r²SCAN run on Ga6N2P3As (space group P3m1), neutral Ga vacancy (next to 3 N and 1 P), 48-atom cell (remark: doubtful: the moment doesn't fit the electron count, so bands are partly filled on this k-mesh) finished: net magnetic moment of the simulation cell (spin only) = 1.446 μ_B, largest single-site spin moment (m_max) = 0.544 μ_B
HSE03 run on AlAu4MgSc2 (space group No. 166) finished: density of states within about 0.4 eV of the Fermi energy = 0.393 states/eV per atom
MACE-MPA-0 (machine-learned potential) run on Sr2LuNbO6 (space group P21/c), (010) surface, 8.7 Å film finished: surface energy σ = 1.09 J m-2
r2SCAN+SOC run on AgIn4Mg5 (space group No. 123) finished: calculated band gap Eg = 0.00 eV